Simulation summary

We ran r2SCAN+rVV10 on a surface Si atom (bonded to 4 O, and to N of the adsorbate; 1.2 Å below the adsorbate-free surface's top heavy atom) beside intact adsorbed HfCp(NMe2)3 on F/a-SiO$_2$ at 4.1 F atoms nm⁻² (coverage 0.69 per nm²) (remark: one small patch, and a learned potential made the glass; the surface is metastable, as it has a lower form) and found that its shortest Si-O bond distance is 1.67 Å, its maximum bond distance r$_{max}$(Si–O) is 1.81 Å and its Si(surface)-N(adsorbate) bond distance is 1.86 Å.